amorphous indium-zinc oxide (1:5 In:Zn), H atom (neighbours Zn at 1.67 Å (which has 3 O), In at 2.22 Å (4 O); nearest O at 2.82 and 2.96 Å) at an O vacancy holding one H (charge 0; as H on metal; the missing O was bonded to 2 In and 1 Zn; nearest metals Zn at 2.0 Å, In at 2.1 Å, In at 2.6 Å, Zn at 2.8 Å and Zn at 3.0 Å) | LAK on r2SCAN geometries (remark: not checked against measurements; a learned potential made the glass; it may ionize in a larger cell; this form is never the stable one in HSE06) | isotropic ¹H hyperfine coupling: 121 MHz | principal ¹H hyperfine value (smallest in size): 116 MHz | principal ¹H hyperfine value (middle in size): 118 MHz | principal ¹H hyperfine value (largest in size): 130 MHz
amorphous phase of In-Ga-Zn-O with 1:4:1 cation stoichiometry, H atom (neighbours Ga at 1.68 Å (which has 4 O), In at 2.02 Å (5 O); nearest O at 2.60 and 2.85 Å) at an O vacancy holding one H (charge 0; as H on metal; the missing O was bonded to 1 In, 1 Ga and 1 Zn; nearest metals In at 1.9 Å, Ga at 1.9 Å, Zn at 2.3 Å, Ga at 3.5 Å and Ga at 3.7 Å) | r²SCAN (remark: not checked against measurements; a learned potential made the glass; it may ionize in a larger cell; this form is never the stable one in HSE06) | isotropic ¹H hyperfine coupling: 51.7 MHz | principal ¹H hyperfine value (smallest in size): 45.7 MHz | principal ¹H hyperfine value (middle in size): 46.1 MHz | principal ¹H hyperfine value (largest in size): 63.3 MHz
amorphous Ga-Zn oxide (Ga:Zn = 1:5), H atom (neighbours Zn at 1.65 Å (which has 2 O), Zn at 1.79 Å (3 O); nearest O at 2.67 and 2.68 Å) at an O vacancy holding one H (charge 0; as H on metal; the missing O was bonded to 1 Ga and 3 Zn; nearest metals Zn at 1.6 Å, Ga at 1.9 Å, Zn at 2.3 Å, Zn at 2.3 Å and Ga at 3.2 Å) | HSE06 on r2SCAN geometries (remark: not checked against measurements; a learned potential made the glass; it may ionize in a larger cell; this form is never the stable one in HSE06) | isotropic ¹H hyperfine coupling: 203 MHz | principal ¹H hyperfine value (smallest in size): 198 MHz | principal ¹H hyperfine value (middle in size): 200 MHz | principal ¹H hyperfine value (largest in size): 211 MHz